Task: estimate the DFT-PBE result for wolframite-type ferrous tungstate ([001] axis strained uniaxially by -1.6%).
Answer: longest distance from O to its first shell of neighbours 2.137 Å and mean transverse strain 0.504 %

Q: What does DFT-PBEsol give for MgZn₂O₃ (C2/m, No. 12) (biaxially strained by +1.5% in the (001) plane)?
A: The longest distance from O to its first shell of neighbours is 2.164 Å and the strain normal to the (001) plane is -1.056 %.

Q: What does DFT (LDA) give for hafnium germanate (Cmmm, No. 65) (biaxially strained by +1% in the (001) plane)?
A: The longest distance from O to its first shell of neighbours is 2.094 Å and the strain normal to the (001) plane is -0.622 %.

Task: estimate the DFT-PBEsol result for silicon(IV) oxide (Fddd, No. 70) ([100] axis strained uniaxially by +0.5%).
Answer: longest distance from O to its first shell of neighbours 1.628 Å and mean transverse strain -0.157 %

Task: estimate the DFT-PBEsol result for monoclinic GaAlO₃ (C2/m, No. 12) ([100] axis strained uniaxially by -0.8%).
Answer: longest distance from O to its first shell of neighbours 2.070 Å and mean transverse strain 0.235 %

Task: estimate the DFT-PBE result for VNbO₄ (Pmmm, No. 47).
Answer: longest distance from O to its first shell of neighbours 2.046 Å

Task: estimate the DFT-PBEsol result for ZrTiO4 (Cm) (+3% biaxial strain in the (001) plane).
Answer: longest distance from O to its first shell of neighbours 2.490 Å and strain normal to the (001) plane -2.559 %

Task: estimate the DFT-PBE result for ZnMn2O4 (Imma) (-0.5% biaxial strain in the (001) plane).
Answer: longest distance from O to its first shell of neighbours 2.211 Å

Task: estimate the rVV10 result for ordered W₀.₅Mo₀.₅O₃ (Pm, No. 6) (biaxially strained by -3% in the (001) plane).
Answer: longest distance from O to its first shell of neighbours 1.931 Å and strain normal to the (001) plane 5.396 %

Q: What does DFT-PBEsol give for fergusonite LaNbO4 (C2/c) (-1.5% biaxial strain in the (001) plane)?
A: The longest distance from O to its first shell of neighbours is 1.941 Å and the strain normal to the (001) plane is 1.387 %.

Q: What does r2SCAN+D3(BJ) give for ruthenium tetraoxide (C2/c, No. 15) (under 6 GPa)?
A: The longest distance from O to its first shell of neighbours is 1.685 Å and the change in volume is -17.00 %.

Q: What does DFT-PBEsol give for TiVO₄ (Cmmm, No. 65) (biaxially strained by +0.8% in the (100) plane)?
A: The longest distance from O to its first shell of neighbours is 2.014 Å and the strain normal to the (100) plane is -0.297 %.

Q: What does DFT-PBE give for GeSi₂O₆ (C2, No. 5) ([010] axis strained uniaxially by +0.5%)?
A: The longest distance from O to its first shell of neighbours is 1.754 Å and the mean transverse strain is -0.062 %.

Q: What does DFT-PBE give for ordered PbZr₀.₅Hf₀.₅O₃ (Pmm2, No. 25) ([001] axis strained uniaxially by +1.6%)?
A: The longest distance from O to its first shell of neighbours is 2.110 Å and the mean transverse strain is -0.443 %.

Task: estimate the r2SCAN+D3(BJ) result for dimercury sulfate (P2/c, No. 13) (biaxially strained by -1% in the (001) plane).
Answer: longest distance from O to its first shell of neighbours 1.508 Å and strain normal to the (001) plane 1.271 %

Q: What does DFT-PBEsol give for titanium orthosilicate (P2, No. 3) (biaxially strained by -0.5% in the (001) plane)?
A: The longest distance from O to its first shell of neighbours is 1.813 Å.

Q: What does DFT-PBEsol give for ordered SrHf₀.₅Ti₀.₅O₃ (Amm2, No. 38) (biaxially strained by -1.6% in the (001) plane)?
A: The longest distance from O to its first shell of neighbours is 2.043 Å and the strain normal to the (001) plane is 1.301 %.

Task: estimate the DFT-PBE result for Y₂ScNbO₇ (Cm, No. 8) (biaxially strained by -2.4% in the (010) plane).
Answer: longest distance from O to its first shell of neighbours 2.331 Å and strain normal to the (010) plane 3.174 %

Task: estimate the DFT-r2SCAN result for GeSi3O8 (C2) (-1.2% biaxial strain in the (001) plane).
Answer: longest distance from O to its first shell of neighbours 1.739 Å

Q: What does DFT-PBE give for ScInGa₂O₆ (Cm, No. 8) (biaxially strained by -1% in the (001) plane)?
A: The longest distance from O to its first shell of neighbours is 2.208 Å and the strain normal to the (001) plane is 0.786 %.

Q: What does DFT-PBEsol give for La₂TaAsO₈ (Cm, No. 8) (biaxially strained by -2% in the (001) plane)?
A: The longest distance from O to its first shell of neighbours is 1.984 Å and the strain normal to the (001) plane is 2.807 %.

Task: estimate the DFT-PBEsol result for monoclinic HfO2 (P21/c) (+1% biaxial strain in the (010) plane).
Answer: longest distance from O to its first shell of neighbours 2.254 Å and strain normal to the (010) plane -0.835 %

Task: estimate the DFT-PBEsol result for rhombohedral perovskite BiAlO₃ ([0001] axis strained uniaxially by +2.4%) (remark: doubtful).
Answer: longest distance from O to its first shell of neighbours 1.991 Å

Task: estimate the DFT-PBEsol result for TiGeO₄ (Cmmm, No. 65) (under 2.5 GPa).
Answer: longest distance from O to its first shell of neighbours 1.976 Å and change in volume -1.075 %